Computed values

CCSD(T) with measured sublimation enthalpies and rev-vdW-DF2's formation energy of the solid predicts that the reaction 3 Cu(P(CH3)3)Cp(g) + 4 Al(CH3)3(g) → Cu3Al(s) + 3 AlCp(g) + 3 P(CH3)3(g) + 12 CH3(g) has a reaction enthalpy at 298 K of 22.49 eV.

PBEsol on HSE06 geometries gives a nitrogen–zinc defect pair (N(O)–Zn(Al)) in alpha-Al2O3 (charge +1, spin 1/2, about C1 symmetry, nucleus: Zn with 4 O at 1.84 to 2.01 Å and 1 N at 2.22 Å, part of the defect, 2.22 Å from the atom with the most spin) (remark: this charge is never the stable one) a quadrupole coupling eQVzz/h of ⁶⁷Zn of -27.1 MHz and a net spin on the atom (in its Voronoi cell) of 0.041 electrons.

transition-state theory on rev-vdW-DF2//r²SCAN+rVV10 predicts that the etch step I(g) → I (on its neighbour Ge), with the surface's Ge-Ge (the named bond) parted, and Ge-H formed (the first reaction of I• near the Ge-Ge dimer bond of (*Ge)2(*GeH)GeI) on Ge(100)-(2×1):H with one H on each dimer atom (periodic surface cell, 1.28 nm² in area) (remark: r2SCAN+rVV10 missed its lab check on barriers; a barrierless path may exist; another bond may react more easily; semilocal DFT tends to lower or remove radicals' barriers) has a log10 of the rate constant of crossing the barrier in s⁻¹ (from the adsorbed state, 25 °C) of 9.1, a log10 of the rate constant of crossing the barrier in s⁻¹ (from the adsorbed state, 250 °C) of 10.6 and a log10 of the rate constant of crossing the barrier in s⁻¹ (from the adsorbed state, 600 °C) of 11.3.

HSE06-D3(BJ)//r²SCAN+rVV10 predicts that the etch step *GaF2 + HCl(g) → *GaF2-Cl + H (on 1 O) (HCl splitting its H-Cl bond) on fluorinated β-Ga2O3(010) slab with a terminal F density of 2.9 nm⁻² and a bridging F density of 8.7 nm⁻² (at a site with one Ga that starts bonded to F at 1.75, F at 1.99, O at 1.87, O at 1.87 and O at 2.05 Å, 1.37 nm² cell) (remark: the surface is metastable, as it has a lower form) has a computed gap of the thin slab with its surface states (before the step) of 4.51 eV, a highest occupied level of the slab (before the step, relative to vacuum) of -9.85 eV, a lowest unoccupied level of the slab (before the step, relative to vacuum) of -5.34 eV, a computed gap of the thin slab with its surface states (at the transition state) of 4.47 eV and a computed gap of the thin slab with its surface states (with the products adsorbed) of 3.62 eV.